Ga4BNP4 in Cm
functional: DFT (PBEsol)
mean Ga NN distance: 2.174 Å